{"compound": "Ti6AuAs2", "space_group": "P-62m", "method": "GGA-PBEsol", "ΔEf [eV atom⁻¹]": -0.68}
{"compound": "CsLi5Bi2", "space_group": "P3m1", "method": "HSE", "calculated electronic band gap [eV]": 0.36}
{"compound": "BaMgAu2Zn2", "space_group": "#164", "method": "GGA-PBEsol", "lowest q = 0 optical phonon frequency ν_opt (minus sign if imaginary) [cm^-1]": 51.18}
{"compound": "RbMgCrBr6", "system": "(11-20)-oriented slab, about 10 Å thick", "method": "GGA-PBEsol", "unit cell dimension a [Å]": 7.700, "b lattice parameter [Å]": 11.51, "average nearest-neighbor distance ⟨dNN⟩ [Å]": 2.550, "z_max − z_min of the atomic positions [Å]": 9.881}
{"compound": "La4Y4Sc", "space_group": "#139", "method": "PBEsol+SOC", "ΔEf [eV atom⁻¹]": 0.04}
{"compound": "AlB2-type hafnium diboride", "space_group": "#191", "system": "neutral B self-interstitial (B_i), 24-atom cell, Hf-rich", "method": "GGA-PBEsol", "formation energy [eV]": 8.55}
{"compound": "rhombohedral Sb", "space_group": "R-3m", "system": "Pt substituting for Sb, 1 in 32", "method": "r²SCAN+SOC", "remark": "doubtful: it includes the strain energy of another functional's geometry", "substitution energy [eV]": 0.23}
{"compound": "Ca3PdIn3Ge2", "space_group": "P31m", "system": "As substituting for Ge, 1 in 6", "method": "HSEsol", "remark": "doubtful: the k-mesh, or the interpolation on it, may be too coarse", "density of states within about 0.4 eV of the Fermi energy [states/eV per atom]": 0.203}
{"compound": "Ti4C3N", "space_group": "#221", "method": "r²SCAN", "density of states within about 0.4 eV of the Fermi energy [states/eV per atom]": 0.231}
{"compound": "SnSi9", "space_group": "#82", "system": "neutral Sn self-interstitial (Sn_i), 30-atom cell", "method": "r²SCAN", "largest displacement of a host atom [Å]": 2.132}
{"compound": "Ag15In4Sn", "space_group": "#123", "system": "neutral missing In atom (V_In) (site 1 of 2), 40-atom cell, from the pure elements", "method": "PET-OMat-S (machine-learned potential)", "formation energy [eV]": 0.74}
{"compound": "Fe6AlSi", "space_group": "#123", "system": "Ge dopant on a Si site (Ge_Si), 1 in 4", "method": "mBEEF", "density of states within about 0.4 eV of the Fermi energy [states/eV per atom]": 0.480, "spin polarization near the Fermi level [%]": -22.57, "total spin moment per cell [μ_B]": 56.6, "maximum atom-resolved spin moment [μ_B]": 2.507}
{"compound": "B1 niobium monocarbide", "method": "GGA-PBEsol", "density of states within about 0.4 eV of the Fermi energy [states/eV per atom]": 0.357}
{"compound": "CePd2Al3", "space_group": "#191", "system": "Si dopant on an Al site (Si_Al), 16.7% Si", "method": "GGA-PBEsol", "maximum atom-resolved spin moment [μ_B]": 0.341, "spin polarization near the Fermi level [%]": 30.81}
{"compound": "MoSTe", "space_group": "#187", "method": "r²SCAN", "calculated occupied-unoccupied gap [eV]": 0.000}
{"compound": "KCrS2O8", "space_group": "#147", "method": "PBEsol+DMFT", "maximum PM-phase persistent d-shell moment [μ_B]": 2.943, "maximum equal-time d-shell moment [μ_B]": 3.075}
{"compound": "Sc2NiPtSe7", "space_group": "#74", "method": "mBEEF", "remark": "doubtful: it includes the strain energy of another functional's geometry", "formation energy referenced to the Fd-3m phases of Sc2Ni2Se7 and Sc2Pt2Se7 [meV/atom]": 4.653}
{"compound": "Hf3S2Se3Te", "space_group": "#8", "system": "neutral antisite Te on the S sublattice (Te_S) (site 2 of 2), 27-atom cell", "method": "rVV10", "density of states within about 0.4 eV of the Fermi energy [states/eV per atom]": 0.153}
{"compound": "Ni2PTe2", "space_group": "#194", "method": "LDA", "density of states within about 0.4 eV of the Fermi energy [states/eV per atom]": 0.562}
{"compound": "ScTi3", "space_group": "#63", "method": "MACE-MPA-0 (machine-learned potential)", "V/N [Å³/atom]": 18.4}
{"compound": "La2PdAl6(10-10)", "space_group": "#164", "system": "15.7 Å film", "method": "r²SCAN", "average nearest-neighbor distance ⟨dNN⟩ [Å]": 2.710, "film thickness (nucleus to nucleus) [Å]": 14.11, "minimum interatomic distance [Å]": 2.526}
{"compound": "Mg4RhAu2Ag", "space_group": "R-3m", "system": "(11-20) surface, 4.5 Å film", "method": "HSE", "E_vac − EF [eV]": 3.72}
{"compound": "SrLa2Sn2", "space_group": "P4/mbm", "system": "(100) surface, 9.0 Å film", "method": "HISS", "remark": "doubtful: it includes the strain energy of another functional's geometry", "surface formation energy [J/m²]": 0.87}
{"compound": "Ca2PtGe2", "space_group": "#12", "system": "neutral antisite Ge on the Pt sublattice (Ge_Pt), 30-atom cell, from the pure elements", "method": "HSE", "remark": "doubtful: it includes the strain energy of another functional's geometry", "formation energy [eV]": 1.74}
{"compound": "YZrZn", "space_group": "Cmcm", "system": "neutral Zn vacancy, 36-atom cell, from the pure elements", "method": "GGA-PBEsol", "formation energy [eV]": 1.38}
{"compound": "Ta8Nb5", "space_group": "#2", "method": "AM05", "density of states within about 0.4 eV of the Fermi energy [states/eV per atom]": 1.312}
{"compound": "La2Ni2Ga(100)", "space_group": "#127", "system": "7.2 Å film", "method": "r²SCAN+rVV10", "calculated electronic band gap [eV]": 0.00}
{"compound": "Ga3AlP3Sb(11-20)", "space_group": "#160", "system": "9.9 Å film", "method": "LDA", "remark": "doubtful: it includes the strain energy of another functional's geometry", "surface formation energy [J/m²]": 0.78}
{"compound": "Ba5TaN4F2", "space_group": "#8", "system": "S dopant on a N site (S_N) (4-fold site), 1 in 12", "method": "GGA-PBEsol", "remark": "doubtful: it relaxed to a cell whose proportions differ from the given one's by over 8%", "density of states within about 0.4 eV of the Fermi energy [states/eV per atom]": 0.253}
{"compound": "WAlC2", "space_group": "P3m1", "system": "neutral C-on-Al antisite, 36-atom cell", "method": "MS2", "density of states within about 0.4 eV of the Fermi energy [states/eV per atom]": 0.307}
{"compound": "WMoSe2Te2", "space_group": "#25", "system": "neutral antisite Se on the Te sublattice (Se_Te) (next to 3 W), 24-atom cell, from the pure elements", "method": "LDA", "remark": "doubtful: it includes the strain energy of another functional's geometry", "formation energy [eV]": -0.58}
{"compound": "HgZnS2", "system": "(100) film, about 10 Å thick (on the ordered crystal's own axes)", "method": "HSE", "E_vac − E_VBM [eV]": 6.41}